First-principles data

* β-Si3N4(0001) (6.0 NH2/nm², 6.0 NH/nm²), C atom (in a molecule with no bond to the surface; bonded to N and 2 C; C-N 1.37 Å, C-C 1.40 to 1.41 Å) of intact adsorbed benzotriazole, surface coverage 0.67 nm⁻²: r2SCAN+rVV10 height above the adsorbate-free surface's top heavy atom 3.3 Å
* bare NiSi(010), in the setting Pnma, whose b is the shortest axis, Ru atom (bonded to H and 6 C, and to 2 Si and Ni of the surface) of intact adsorbed Ru(EtCp)2, coverage 0.44 per nm²: r2SCAN+rVV10 (remark: the thin slab distorts; the surface is metastable, as it has a lower form; partly dissociated, with a bond stretched by over 18%) height above the adsorbate-free surface's top heavy atom 1.6 Å
* bare amorphous HfO2, Cl atom (in Cl3Hf; bonded to Hf; Cl-Hf 2.35 Å) of reacted HfCl4 (split into Cl3Hf (on Hf and O) and Cl (on Hf)), coverage 0.84 per nm²: r2SCAN+rVV10 (remark: one small patch, and a learned potential made the glass; other products may be lower) height above the adsorbate-free surface's top heavy atom 2.7 Å